compound, symmetry, system, functional, remark, highest zone-center phonon [cm-1]
Yb-Mg-Bi compound YbMg2Bi2, "P-3m1, #164", under biaxial strain of -1.2% in the (0001) plane, SevenNet-0 (machine-learned potential), without LO-TO splitting, 190
ordered Sn0.4Si0.1Ge0.5, "Imm2, #44", -, MACE-MPA-0 (machine-learned potential), without LO-TO splitting, 308
SnSeTe, -, atomically thin sheet, PBEsol, without LO-TO splitting, 194
Na3VO4, I-42m, +2.4% biaxial strain in the (001) plane, PBE, without LO-TO splitting, 798